Calculated properties

1. TaN(001)/m-HfO2(001)/TaN(001) stack, Al on Ta's site (0.3 Å outside the electrode's outer plane; nearest its centre are Al at 0.0 Å, O at 1.8 Å and N at 1.8 Å) in a stack: PBEsol on r2SCAN geometries (remark: atoms' shifts narrowly missed their lab check; one small model of the interface; the stack has a lower, rebuilt form; includes a wider rearrangement of the stack) change in initial-state Hf 4f binding energy caused by the defect at one atom 3.4 Å from its centre 0.33 eV, change in initial-state Ta 4f binding energy caused by the defect at one atom 3.4 Å from its centre 0.09 eV, change in initial-state Ta 4f binding energy caused by the defect at one atom 3.5 Å from its centre 0.28 eV, change in initial-state O 1s binding energy caused by the defect at one atom 3.6 Å from its centre 0.02 eV
2. (010)-oriented monoclinic HfO2 between (110)-oriented molybdenum electrodes with an additional 5.6 oxygen atoms per square nanometre, interstitial O (1.5 Å outside the electrode's outer plane; nearest its centre are O at 0.0 Å, Hf at 2.0 Å and Mo at 2.0 Å) in a stack: PBEsol on r2SCAN geometries (remark: atoms' shifts narrowly missed their lab check; one small model of the interface) change in initial-state Hf 4f binding energy caused by the defect at one atom 2.0 Å from its centre -0.30 eV, change in initial-state Mo 3d binding energy caused by the defect at one atom 2.0 Å from its centre 0.24 eV, change in initial-state Mo 3d binding energy caused by the defect at one atom 2.1 Å from its centre 0.34 eV, initial-state O 1s core-level shift (CLS) in binding energy due to the defect for a single atom at 2.5 Å from its centre (lower in value of 2 inequivalent sites there) -0.21 eV, initial-state O 1s core-electron binding energy shift (ΔCEBE) induced by the defect on one atom lying 2.5 Å from its centre, the higher in value of 2 classes at that radius -0.14 eV, change in initial-state O 1s binding energy caused by the defect at one atom 2.6 Å from its centre -0.19 eV